gaseous CaF2; PBE0-D3(BJ); interatomic distance between the central calcium atom and the fluorine atom of the ligand 1.987 Å; IAO atomic charge at the Ca centre 1.92 e; QTAIM atomic charge q(Ca) at the central atom 1.67 e